Computed values

[MS0] Mn4CdMgTe6 [No. 156] (remark: not the ground state): electron effective mass = 3.46 electron masses
[r2SCAN] Pd3Mo [No. 139]: volume = 14.8 Å³ per atom